formula, functional, remark, reaction energy with each species adsorbed separately [eV]
dissociation of adsorbed SiO into adsorbed O and adsorbed Si on the Si-terminated Mo3Si(110) surface, optB88-vdW//rev-vdW-DF2, not checked against measurements, 0.15